First-principles data

With r2SCAN on HSE06 geometries, we obtain for a substitutional Sn impurity at the Hf site adjacent to a substitutional Si impurity at the Hf site in monoclinic hafnium(IV) oxide [#14] (charge +1, spin 1/2, about C1 symmetry, nucleus: Hf with 7 O at 2.02 to 2.28 Å, 2.15 Å from the atom with the most spin) (remark: the isotropic part lacks core polarization) an isotropic component of the ¹⁷⁷Hf hyperfine tensor of -12.6 MHz and a ¹⁷⁷Hf dipolar HFC A_dip (A∥ = A_iso + 2A_dip) of 1.11 MHz.